Relaxed structures from a DFT study of interstitial B in GaAl7N8 (Cm)

They can include metastable forms and reference structures, such as a clean host or a free molecule. Learned potentials proposed many of the starting structures, and made any amorphous part.

A periodic cell (Al28BGa4N32, charge -1), relaxed in DD-RSH-CAM with forces of up to 0.20 eV/Å left:
65
Lattice="-5.0094 -6.2314 -5.3961 5.0094 -6.2314 5.3961 -5.0098 -6.2314 5.3975" pbc="T T T"
Al -5.004 -7.775 -2.723
N -4.396 -9.345 -1.897
Al -2.525 -9.308 -1.877
Al -7.497 -9.354 -1.775
N -4.419 -6.199 -1.803
Al -2.492 -6.192 -1.82
Al -2.446 -3.132 -1.795
N -2.047 -9.178 -0.121
Ga -4.895 -9.357 -0.035
N -6.847 -9.326 -0.019
Al -0.165 -9.129 -0.048
Al -5.005 -6.23 0.018
N -1.966 -6.183 0.001
Ga -0.013 -6.204 0.003
N -1.891 -3.118 0.019
Al -7.25 -10.908 0.928
N -4.286 -10.932 0.914
Al -2.243 -10.849 0.928
N -4.406 -7.753 0.896
N 0.64 -7.766 0.907
Al -2.543 -7.732 0.896
N 0.634 -4.662 0.912
Al -2.51 -4.647 0.919
N 0.644 -1.706 0.92
N -0.375 -10.452 1.171
Al -5.016 -7.824 2.646
N -6.904 -13.977 2.669
Al -5.006 -14.013 2.695
N -1.891 -14.021 2.715
Al -4.871 -10.914 2.706
N -1.877 -7.81 2.681
Al 0.023 -7.824 2.684
N -1.893 -4.67 2.703
Al 0.009 -4.678 2.682
N -6.758 -10.902 2.756
N -2.047 -10.913 2.905
Al -0.153 -10.818 2.925
N -4.342 -6.299 3.41
N -4.417 -15.576 3.622
N -4.392 -12.504 3.587
N -4.416 -9.323 3.611
Al -2.54 -9.31 3.647
N 0.669 -9.319 3.635
Al -2.451 -6.245 3.591
N 0.614 -6.235 3.558
Al 2.503 -6.237 3.579
Al -2.519 -12.503 3.659
Ga -4.992 -6.444 5.236
N -1.889 -12.479 5.435
Al -5.005 -9.393 5.402
N -1.93 -9.332 5.428
Ga 0.014 -9.312 5.444
N -1.764 -6.266 5.361
N 3.057 -6.28 5.356
Al 0.122 -6.23 5.385
B -4.234 -17.368 6.192
Al -2.477 -14.049 6.3
Al -2.484 -10.91 6.301
N 0.611 -10.922 6.325
Al -2.483 -7.756 6.282
N 0.652 -7.754 6.348
Al 2.531 -7.788 6.31
N -1.897 -14.033 8.091
N -1.886 -10.901 8.097
Al 0.015 -10.922 8.112
